[PBE] Al5Ni(100) (space group Cmmm, #65), 7.8-Å-thick slab (remark: doubtful): density of states within about 0.2 eV of the Fermi level = 0.474 states/eV per atom